## Pb₅S₄Se (space group No. 139)
vdW-DF-C09 results
calculated band gap: 0.16 eV

## PbCdSe₂(100) surface (space group No. 31), t_film = 6.1 Å
PBEsol results
mean distance to the nearest neighbour: 2.638 Å
distance between the film's outermost nuclei: 4.323 Å
shortest distance between two atoms: 2.483 Å